First-principles data

Formula, Case, Theory, Remark, Result
V_O in TaN(001)/a-Al2O3/TaN(001) with 4.8 additional O/nm², "interface 2, 2.0 Å from the electrode's outermost plane, site bonded to 1 Al and 1 Ta, 8.0×10¹³ /cm²", DFT (r2SCAN), one site in one model; only metastable here, "number of Bader electrons that the electrode gains from the defect 0.67; shortest distance across the vacancy, Al-Ta 3.44 Å"
CH3NCH2 adsorbed on Ni(111), -, detailed balance with unit sticking on rev-vdW-DF2, this method missed its lab check on binding energies, log10 of the desorption rate constant in s⁻¹ (200 °C) 4.0; log10 of the desorption rate constant in s⁻¹ (300 °C) 6.3; log10 of the desorption rate constant in s⁻¹ (400 °C) 8.0
Al(O2CH)2(g) dissociating to Al(O2CH)(g) and O2CH(g), -, PBE0-D3(BJ)//ωB97X-D3(BJ), not checked against measurements, bond dissociation energy at 0 K 3.83 eV
InGaZnO4 in the amorphous phase, "O atom (bonded to 1 In, 1 Ga and 1 Zn; 3.18 Å from the defect) at interstitial H (charge -1; as H on metal; nearest metals Zn at 1.6 Å, In at 1.9 Å, Zn at 2.6 Å, Ga at 3.0 Å and In at 3.3 Å)", DFT (r2SCAN), such values missed their lab check; a learned potential made the glass; usually not the lowest form at this charge, quadrupole coupling C_Q of ¹⁷O 5.05 MHz; field-gradient asymmetry η 0.51
amorphous In-Ga-Zn-O (In:Ga:Zn = 1:1:4), "O atom (bonded to 2 In and 2 Zn at 1.95 to 2.40 Å), quenched, defect-free, sample ID 3", r2SCAN with semicore states, such values missed their lab check; a learned potential made the glass, quadrupole coupling C_Q of ¹⁷O -3.24 MHz
NEt3 adsorbed on β-Si3N4(0001) with 6.0 F and 6.0 NH per nm², "intact molecule, surface coverage 0.67 nm^-2", r2SCAN+rVV10, -, deformation energy of the surface 0.02 eV; deformation energy of the adsorbate 0.03 eV; interaction energy of the deformed adsorbate and surface -0.71 eV; nonlocal dispersion term of the adsorption energy -0.44 eV
the gas-phase dissociative electron attachment e⁻ + NEtMe → MeN=CH2 + CH3⁻, parent molecule: ethylmethylaminyl radical, r2SCAN-D4//ωB97X-D3(BJ), not checked against measurements, thermochemical threshold energy at 0 K 1.19 eV
gas-phase reaction SnCl3(NHiPr) → SnCl3(NH2) + propene, -, transition-state theory on r2SCAN-D4//PBE0-D3(BJ), not checked against measurements, log10 of the high-pressure rate constant in s⁻¹ (200 °C) -13.2; log10 of the high-pressure rate constant in s⁻¹ (300 °C) -8.5; log10 of the high-pressure rate constant in s⁻¹ (400 °C) -5.2